Computed values

PET-MAD-S 1.6 (machine-learned potential) run on In3Al3As2Sb4 [P3m1] finished: lowest zone-center optical phonon frequency (negative if imaginary) = 27.02 cm⁻¹
DFT-LDA run on trigonal ordered Si0.5Ge0.5 [P3m1, trigonal] finished: lowest zone-center optical phonon frequency (negative if imaginary) = 59.77 cm⁻¹
DFT (PBE) run on tetragonal potassium tetrafluoroindate [I-4m2, tetragonal] finished: lowest zone-center optical phonon frequency (negative if imaginary) = -124.2 cm⁻¹, mean electronic dielectric constant ε∞ = 2.115
PET-OMAD-S+D3(BJ) (machine-learned potential) run on trigonal ordered In0.5Ga0.5S0.125Se0.875 [P3m1, trigonal] finished: lowest zone-center optical phonon frequency (negative if imaginary) = 15.88 cm⁻¹
DFT (PBEsol) run on rutile nickelous fluoride [P42/mnm, tetragonal], -0.8% equibiaxial strain in (001) finished: lowest zone-center optical phonon frequency (negative if imaginary) = 62.18 cm⁻¹
PET-OMAD-S (machine-learned potential) run on NiCuAl2 [P4/mmm], +3% biaxial strain in the (001) plane finished: lowest zone-center optical phonon frequency (negative if imaginary) = 147.9 cm⁻¹
DFT (PBEsol) run on cubic TaRu3 [Pm-3m, cubic], uniaxial strain ε = +1.5% along [110] finished: lowest zone-center optical phonon frequency (negative if imaginary) = 121.5 cm⁻¹
DFT (PBEsol) run on ZrSSe, freestanding sheet finished: lowest zone-center optical phonon frequency (negative if imaginary) = 112.5 cm⁻¹